G0W0@ωB97X-D3(BJ)//ωB97X-D3(BJ) predicts that gaseous RhCp(CO)(PH3) (name: carbonyl(cyclopentadienyl)(phosphine)rhodium) (remark: not checked against measurements) has a binding energy of occupied level 13 counted down from the HOMO, degenerate levels counted once of 15.2 eV, a binding energy of occupied level 14 counted down from the HOMO, degenerate levels counted once of 17.6 eV, a binding energy of occupied level 15 counted down from the HOMO, degenerate levels counted once of 18.0 eV, a binding energy of occupied level 16 counted down from the HOMO, degenerate levels counted once of 18.1 eV, a binding energy of occupied level 17 counted down from the HOMO, degenerate levels counted once of 21.5 eV and a binding energy of occupied level 18 counted down from the HOMO, degenerate levels counted once of 22.5 eV. HSE06 on r²SCAN geometries gives the recoil ejection of Zn from the surface of wz-ZnO(10-10) (bare, then O exchanged for 2 F, 0.7/nm²) (θ = 0° kick along the outward normal to Zn, anchored by 2 Zn-O and 2 Zn-F bonds, 1.36 Å below the highest atom, 1.34 nm² cell, 0 K) (remark: not checked against measurements) a neutral Zn removal energy at frozen geometry of 8.18 eV. PBEsol on HSE06 geometries predicts that the C_O–Fe_Ga center in β-gallia (space group C2/m, No. 12) (charge +1, spin 2, on the Ga site with 6 O at a mean 2.00 Å and the O site with 3 Ga at a mean 1.87 Å, about Cs symmetry, nucleus: O with 2 Ga at 1.84 to 1.95 Å and 1 Fe at 1.93 Å, 1.93 Å from the atom with the most spin, mean of 2 alike) (remark: may be spin-contaminated) has a ¹⁷O isotropic hyperfine coupling constant of -15.6 MHz, a ¹⁷O dipolar hyperfine coupling T (A∥ = a_iso + 2T) of 2.21 MHz, a nuclear quadrupole coupling constant of ¹⁷O of 3.86 MHz and a spin density integrated over the atom's Voronoi cell of 0.163 electrons. r²SCAN+rVV10 predicts that the reaction Sn-O + H2 → Sn-H + H-O of one molecule with one Sn-O bond in SnO2 glass (reaction product for a single bond of length 2.05 Å selected for low TS energy, target Sn bound to 5 O, departing O bound to 3 Sn at 102° and 131° from the bond) (remark: a learned potential made the glass; other bonds change too; reducing the cations instead may be far more favourable; the attacked bond doesn't fully break) has an interatomic distance from the attacked Sn center to the leaving-group O of 2.09 Å, a Sn–H distance (attacked atom to the molecule's attacking atom) of 1.74 Å, a d(H_attacking–H_transferred) of 3.00 Å and a distance of the transferred hydrogen atom from the leaving oxygen atom of 1.09 Å. PBEsol on rescaled r²SCAN geometries predicts that the V_Ni–P complex in dinickel silicide (space group Pnma, No. 62) (lowest of the inequivalent Ni sites, P coordinated by 8 Ni, one Si atom relocated from its own site to an Ni site, vacancy formation included, P from PH3 releasing H2, removed Ni referenced to the pure element) (remark: not checked against measurements) has a solution energy without ZPE correction of 1.77 eV and a zero-point-corrected dissolution energy (zero-point term from r²SCAN) of 1.60 eV. r²SCAN+rVV10 predicts that the band of the torsion of OH bonded to Si (one mode per cell) at the reacting site after the step O-Ru(C5H5)* + H2O + H2O → O-Ru(OH)* + CpH + H2O (earlier: RuCp2 binds at O-H and loses Cp as CpH) on α-cristobalite SiO2(101) slab bearing 4.9 single silanols (≡Si-OH) per square nanometer of surface (1.6 nm² per periodic cell) (remark: not checked against measurements; the product may have lower forms) has an I_IR per cell (E ⊥ surface) of 2.9 km/mol. HSE06 hybrid DFT predicts that the B_Mg–Ti_Mg center in magnesia (charge 0, spin 3/2, about C1 symmetry, nucleus: O with 1 B at 1.54 Å and 5 Mg at 2.08 to 2.37 Å, 3.49 Å from the atom with the most spin) (remark: a state with opposed spins is lower; the ground state is unsure) has a ¹⁷O isotropic hyperfine coupling constant of -21.8 MHz, a ¹⁷O dipolar hyperfine coupling T (A∥ = a_iso + 2T) of -1.96 MHz, a nuclear quadrupole coupling constant of ¹⁷O of -4.29 MHz, a quadrupole asymmetry parameter of 0.04, a spin density integrated over the atom's Voronoi cell of 0.045 electrons and a s contribution to the site's PAW-sphere spin magnetisation of 0.007 electrons. r²SCAN with half a core hole gives an O atom (neighbours Ga at 1.85 Å (which has 4 O), In at 2.10 Å (5 O), In at 2.19 Å (5 O), In at 2.64 Å (6 O)) in In-Ga-O in the amorphous phase (In:Ga at. ratio 3:1) (no defects, quench #6, broadening = 1 eV, energy calibrated to expt. ZnO peak) (remark: not checked against measurements; a learned potential made the glass) an O K-edge XANES peak height (absolute cross section, peak 1 of 3) of 0.94 Mb, an O K-edge XAS intensity at the top of peak 2 of 3 (as a cross section) of 1.20 Mb and a maximum cross-section of the 3rd of 3 peaks in the O K-edge absorption spectrum of 0.51 Mb. LDA on r²SCAN+rVV10 geometries predicts that a free-standing (100) slab of nonpolar orthorhombic (Pbcn) Hf0.5Zr0.5O2 with 5 cation layers (indices based on a 4.9 × 5.7 × 5.2 Å unit cell, layered Hf/Zr ordering, bare surfaces) (remark: not checked against measurements; it may have no barrier to the lower form; only metastable) has a γ_surf (mean of both faces) of 2.06 J m⁻², an energy with respect to the bulk monoclinic (P21/c) phase of 956.4 meV per cation and a magnitude of the vacuum potential step across the slab of 0.00 eV. HSE06 ΔSCF on r²SCAN+rVV10 geometries gives a Zr atom (in C11H24N3Zr; bonded to 3 N and 2 C, and to 2 O of the surface) of reacted ZrCp(NMe2)3 (turned into C11H24N3Zr (with H from the slab, on Hf and O)) on hydroxylated (001) face of monoclinic-phase HfO2 bearing 7.6 bridging OH groups per square nanometer (coverage = 0.95/nm2) (remark: not checked against measurements; other products may be lower; less sure for a transition metal in a compound) a zirconium 3d5/2 core-level binding-energy shift relative to gas-phase CpZr(NMe2)3 Zr bonded to 3 N and 5 C of 0.64 eV. binary-encounter-Bethe (BEB) theory on G0W0 levels//ωB97X-D3(BJ) gives gaseous C6F12O (name: perfluoro(2-methyl-3-pentanone)) (remark: not checked against measurements) an electron-impact total ionization cross section (TICS) at 12 eV of 0.00108 Å², an electron-impact total ionization cross section (TICS) at 15 eV of 0.193 Å², an electron-impact total ionization cross section (TICS) at 20 eV of 2.23 Å², an electron-impact total ionization cross section (TICS) at 30 eV of 8.96 Å², an electron-impact total ionization cross section (TICS) at 50 eV of 17.3 Å² and an electron-impact total ionization cross section (TICS) at 70 eV of 21.1 Å². HSE06 on r²SCAN geometries predicts that a Zn atom (bonded to 4 O; 3.85 Å from the defect) at interstitial H (charge +1; as a hydroxyl; nearest metals Zn at 2.5 Å, Zn at 2.5 Å, Zn at 2.6 Å, Ga at 3.1 Å and In at 3.6 Å) in a-InGaZnO (In:Ga:Zn = 1:3:6) (remark: such values missed their lab check; a learned potential made the glass; includes a lasting rearrangement of the glass) has a C_Q(⁶⁷Zn) of 22.1 MHz.